wurtzite gallium mononitride, nearest-neighbor Li_Ga–Fe_Ga pair, charge 0, spin 5/2, about C1 symmetry, nucleus: Ga with 4 N at 1.93 to 1.96 Å, 3.2 Å from the atom with the most spin / hybrid DFT (HSE06) (remark: the ground state is unsure; may be spin-contaminated) / nuclear quadrupole coupling constant (NQCC) of gallium-69 12.2 MHz / ηQ 0.35 / spin-up minus spin-down electron count in the atom's Voronoi cell 0.018 electrons / s-orbital spin population in the atom's PAW sphere 0.006 electrons / local p-channel spin population (PAW-sphere projection) 0.017 electrons / integrated d spin density inside the atomic PAW sphere -0.001 electrons